Simulation summary

compound  case  theory  remark  segregation energy from a substitutional site in bulk Mo (negative if bound) (most stable site) [eV]
Nb impurity at the Sigma 3 (111) symmetric tilt boundary about [1-10] in bcc Mo  one impurity atom per 0.69 nm²  RPBE  the same calculation in r2SCAN missed its lab check  -0.05